{"formula": "ZrRuIrSn", "sg": "#119", "xc": "r2SCAN", "Ru quadrupolar coupling magnitude [MHz]": 18.6, "highest Ru NQR frequency [MHz]": 5.58, "principal component of the electric field gradient at the iridium site [×10²¹ V/m²]": 8.08, "asymmetry parameter η of the Ir EFG tensor": 0.00, "Ir quadrupolar coupling magnitude [MHz]": 159, "highest Ir NQR frequency [MHz]": 79.7}
{"formula": "Rb2NaNiF6", "sg": "#139", "xc": "r2SCAN+U", "Na quadrupolar coupling magnitude [MHz]": 2.24, "highest Na NQR frequency [MHz]": 1.12, "principal component of the electric field gradient at the nickel site [×10²¹ V/m²]": -14.3, "Ni quadrupolar coupling magnitude [MHz]": 56.1, "highest Ni NQR frequency [MHz]": 28.0}
{"formula": "BaIr2GaP", "sg": "#107", "xc": "r2SCAN", "Ir quadrupolar coupling magnitude [MHz]": 283, "highest Ir NQR frequency [MHz]": 148}
{"formula": "CuHg2InS4", "sg": "Pmn21", "xc": "r2SCAN", "Hg quadrupolar coupling magnitude [MHz]": 44.3, "highest Hg NQR frequency [MHz]": 23.2}
{"formula": "NiIrVS4", "sg": "#74", "xc": "r2SCAN", "Ir quadrupolar coupling magnitude [MHz]": 138, "highest Ir NQR frequency [MHz]": 69.0}
{"formula": "SrIr2GeSi", "sg": "#107", "xc": "r2SCAN", "Ir quadrupolar coupling magnitude [MHz]": 100, "highest Ir NQR frequency [MHz]": 51.7}
{"formula": "La2AuAl3", "sg": "P63/mmc", "xc": "r2SCAN", "Au quadrupolar coupling magnitude [MHz]": 2.10, "highest Au NQR frequency [MHz]": 1.05}
{"formula": "CaAuAl3", "sg": "#107", "xc": "r2SCAN", "Au quadrupolar coupling magnitude [MHz]": 199, "highest Au NQR frequency [MHz]": 99.3}
{"formula": "Ti2AuZn", "sg": "#47", "xc": "r2SCAN", "Au quadrupolar coupling magnitude [MHz]": 225, "highest Au NQR frequency [MHz]": 115}
{"formula": "Rb3NaHg2H8", "sg": "#164", "xc": "r2SCAN", "Hg quadrupolar coupling magnitude [MHz]": 203, "highest Hg NQR frequency [MHz]": 102}
{"formula": "LaPtCuGa2", "sg": "#129", "xc": "r2SCAN", "Cu quadrupolar coupling magnitude [MHz]": 0.339, "highest Cu NQR frequency [MHz]": 0.169}
{"formula": "Sr2PdAuAl4", "sg": "Amm2", "xc": "r2SCAN", "Au quadrupolar coupling magnitude [MHz]": 217, "highest Au NQR frequency [MHz]": 119}
{"formula": "Ba12PdAu6", "sg": "#148", "xc": "r2SCAN", "Au quadrupolar coupling magnitude [MHz]": 194, "highest Au NQR frequency [MHz]": 102}
{"formula": "Ca2AuZn4Ge3", "sg": "#115", "xc": "r2SCAN", "Au quadrupolar coupling magnitude [MHz]": 200, "highest Au NQR frequency [MHz]": 100}
{"formula": "Eu4Ir", "sg": "I41/amd", "xc": "r2SCAN", "Ir quadrupolar coupling magnitude [MHz]": 324, "highest Ir NQR frequency [MHz]": 162}
{"formula": "LuOs2Si2", "sg": "I4/mmm", "xc": "r2SCAN", "Os quadrupolar coupling magnitude [MHz]": 374, "highest Os NQR frequency [MHz]": 187}
{"formula": "K2SrHgCl6", "sg": "R3", "xc": "r2SCAN+rVV10", "Hg quadrupolar coupling magnitude [MHz]": 24.2, "highest Hg NQR frequency [MHz]": 12.1}
{"formula": "BaAu2Si2", "sg": "Fddd", "xc": "r2SCAN", "Au quadrupolar coupling magnitude [MHz]": 493, "highest Au NQR frequency [MHz]": 256}
{"formula": "Y2Au6Zn", "sg": "#164", "xc": "r2SCAN", "Zn quadrupolar coupling magnitude [MHz]": 0.194, "highest Zn NQR frequency [MHz]": 0.058}
{"formula": "La5Ni2Sb", "sg": "#140", "xc": "r2SCAN", "Sb quadrupolar coupling magnitude [MHz]": 27.6, "highest Sb NQR frequency [MHz]": 8.29}
{"formula": "Ta3PdAu", "sg": "#107", "xc": "r2SCAN", "Au quadrupolar coupling magnitude [MHz]": 161, "highest Au NQR frequency [MHz]": 80.6}
{"formula": "Zr4IrPt", "sg": "#124", "xc": "r2SCAN", "Ir quadrupolar coupling magnitude [MHz]": 460, "highest Ir NQR frequency [MHz]": 230, "principal component of the electric field gradient at the platinum site [×10²¹ V/m²]": -9.09, "asymmetry parameter η of the Pt EFG tensor": 0.00}
{"formula": "PdAu2Ga8", "sg": "#12", "xc": "r2SCAN", "Au quadrupolar coupling magnitude [MHz]": 84.0, "highest Au NQR frequency [MHz]": 48.4}
{"formula": "CaHgBr2", "sg": "#166", "xc": "r2SCAN+rVV10", "Hg quadrupolar coupling magnitude [MHz]": 3.76, "highest Hg NQR frequency [MHz]": 1.88}
{"formula": "SrIrIn2", "sg": "#63", "xc": "r2SCAN", "Ir quadrupolar coupling magnitude [MHz]": 273, "highest Ir NQR frequency [MHz]": 140}
{"formula": "Hf2Hg", "sg": "#139", "xc": "r2SCAN", "Hg quadrupolar coupling magnitude [MHz]": 111, "highest Hg NQR frequency [MHz]": 55.7}
{"formula": "SrIrCuGa", "sg": "#160", "xc": "r2SCAN", "Ir quadrupolar coupling magnitude [MHz]": 444, "highest Ir NQR frequency [MHz]": 222}
{"formula": "Rb2AuHCl6", "sg": "#139", "xc": "r2SCAN+rVV10", "Au quadrupolar coupling magnitude [MHz]": 47.9, "highest Au NQR frequency [MHz]": 24.0}
{"formula": "Cu2Au4Ga", "sg": "#139", "xc": "r2SCAN", "Au quadrupolar coupling magnitude [MHz]": 188, "highest Au NQR frequency [MHz]": 103}
{"formula": "K2AuSb", "sg": "Cmcm", "xc": "r2SCAN+rVV10", "Au quadrupolar coupling magnitude [MHz]": 631, "highest Au NQR frequency [MHz]": 316}
{"formula": "Nb2Mn3Ru", "sg": "#5", "xc": "r2SCAN", "Ru quadrupolar coupling magnitude [MHz]": 12.7, "highest Ru NQR frequency [MHz]": 3.78}
{"formula": "ScIr2Si2", "sg": "I4/mmm", "xc": "r2SCAN", "Ir quadrupolar coupling magnitude [MHz]": 42.2, "highest Ir NQR frequency [MHz]": 21.1}